First-principles data

Within DFT (PBEsol), TiHf₂N₃ [P3̄m1, no. 164] (keeping the Hf₂TiC₃ lattice) is found to have a mean distance to the nearest neighbour of 2.243 Å and a mean distance from the N site to its 6 nearest neighbours of 2.255 Å.
Within DFT (PBEsol), Mg₂CaAs₂ [P3̄m1, no. 164] ((0001) plane strained biaxially by +1.5%, remaining dimensions unchanged) is found to have a mean distance to the nearest neighbour of 2.754 Å, a shortest distance from As to its first shell of neighbours of 2.673 Å and a longest distance from As to its first shell of neighbours of 3.081 Å.
PtRb₂C₂ [P3̄m1, no. 164] (keeping the Cs₂PtC₂ lattice) was studied in DFT (PBEsol), where its mean distance to the nearest neighbour equals 2.217 Å and its mean distance from the Rb site to its 9 nearest neighbours equals 3.508 Å.
epsilon-TaN [P6̄2m, no. 189] (strained +4.5% in shear between [112̄0] and [11̄00]) was studied in DFT (PBEsol), where its mean distance to the nearest neighbour equals 2.070 Å, its shortest distance from Ta to its first shell of neighbours equals 2.021 Å and its longest distance from Ta to its first shell of neighbours equals 2.166 Å.